We ran optB88-vdW on RuAl in Pm-3m, no. 221 (same cell size and shape as RuSi) and found that its density of states within about 0.2 eV of the Fermi level is 0.752 states/eV per atom and its mean Fermi velocity is 5.800 10⁵ m/s.